| Crystal | Space group | Case | Theory | Remark | Result |
|---|---|---|---|---|---|
| clean (001) surface of anatase TiO₂ with 3.1 O nm⁻² exchanged for Br at a ratio of 2 Br per O | - | 1.28 nm² surface cell | r²SCAN+rVV10 | a rebuilt layer, which a real surface needn't reach; from a provisional projection; the starting surface has a lower form | mean Br-Ti ICOHP (added Br bonded to 1 Ti) -4.12 eV; mean Br-Ti bond order ICOBI (added Br bonded to 1 Ti) 0.96 |
| Ti₂AlN | P6₃/mmc | vacancy-assisted chromium migration, substituting for Al, as a complex with a vacant Al site | DFT (r2SCAN) | - | Bader charge of Cr (in the lowest state) -0.69 e; magnetic moment of Cr (in the lowest state) 3.25 μB; relaxation volume (in the lowest state) 0.8 Å³; shortest Cr-Ti distance (in the lowest state) 2.83 Å; shortest Cr-Al distance (in the lowest state) 2.92 Å |
| m-phase HfO₂(001) contacted on both sides by Ti₃AlC(001) | - | added N atom (bonded to 1 Al at 1.93 Å, 2 Hf at 2.05 to 2.06 Å and 1 Ti at 2.23 Å; 1.7 Å into the monoclinic HfO2(001) from the electrode's outer plane) at N on O's site (1.7 Å into the monoclinic HfO2(001) from the electrode's outer plane) in a stack | PBEsol ΔSCF on r²SCAN geometries | atoms' shifts narrowly missed their lab check; one small model of the interface; atoms move off their sites; the stack's own moments are left out; the oxide's binding energies are probably too high | core-level N 1s binding energy (from the Fermi level, calibrated to one measured line) 396.82 eV |
| amine-functionalized monoclinic HfO₂(001) bearing 3.8 bridging NH₂ and 3.8 bridging OH groups per square nanometer | - | C atom (bonded to 3 H and C) of intact adsorbed EtOH, surface coverage 0.95 nm⁻² | PBEsol ΔSCF on r²SCAN+rVV10 geometries | not checked against measurements; the surface is metastable, as it has a lower form | core-level C 1s binding-energy shift (relative to C bonded to 3 H and C in gaseous EtOH) -0.36 eV |
| zinc blende GaAs | - | N_{As}-Hᵢ, charge 0, spin 1/2, about C3v symmetry, nucleus: As with 4 Ga at 2.45 to 2.48 Å, 8.4 Å from the atom with the most spin, mean of 6 alike | hybrid DFT (HSE06) | the isotropic part lacks core polarization; in a test radical the isotropic part was over 25% off the all-electron value | principal ⁷⁵As hyperfine value (smallest in size) 3.25 MHz; principal ⁷⁵As hyperfine value (middle in size) 3.32 MHz; principal ⁷⁵As hyperfine value (largest in size) 4.21 MHz |
| α-Al₂O₃ | R3̄c | Mo_{Al} center, charge -1, spin 1, about C3 symmetry, nucleus: Al with 6 O at 1.80 to 2.00 Å, 3.29 Å from the atom with the most spin, mean of 3 alike | DD-PBE0 on HSE06 geometries | - | quadrupole coupling eQVzz/h of ²⁷Al -4.61 MHz; net spin on the atom (in its Voronoi cell) 0.004 electrons |
| orthorhombic YF₃ | - | Br_{F} center, occupying the 4c position, with site-to-neighbor distances to 3 Y and 8 F averaging 2.63 Å | DD-RSH-CAM | a further charge may be stable; the carriers may be the host's own; a charge may not be stable | highest stable charge 4 e; lowest stable charge -4 e |
| CoSi2 | Fm-3m | free-standing 1.13 nm thick (110) film, 6 atomic layers, with 5 H atoms/nm² adsorbed in an ordered layer on the top face, 300 K, current along [001] | PBEsol on rescaled r²SCAN geometries | not checked against measurements | ballistic conductance per width (Fermi level shifted by -0.2 eV) 5.47 G₀/nm; ballistic conductance per width (Fermi level shifted by -0.1 eV) 5.27 G₀/nm; ballistic conductance per width (Fermi level shifted by +0.1 eV) 6.40 G₀/nm; ballistic conductance per width (Fermi level shifted by +0.2 eV) 6.51 G₀/nm |